Simulation summary

CaMgSn6 [P4/mmm] / DFT (LDA) / density of states within about 0.4 eV of the Fermi energy: 0.463 states/eV per atom
Fe7Pt6Pd [P4/mmm] / hybrid DFT (HSE06) (remark: doubtful: the cell isn't fully relaxed) / density of states within about 0.4 eV of the Fermi energy: 0.409 states/eV per atom / DOS spin polarization near E_F: -46.87 % / maximum local spin moment: 3.553 Bohr magnetons
MoN (molybdenum mononitride) [P31c], Hf-for-Mo substitution (Hf_{Mo}) (site 1 of 2), 1 in 24 / AM05 / density of states within about 0.4 eV of the Fermi energy: 0.407 states/eV per atom
Ni6CuAgSnPb11 [Pm] / rev-vdW-DF2 / density of states within about 0.4 eV of the Fermi energy: 0.517 states/eV per atom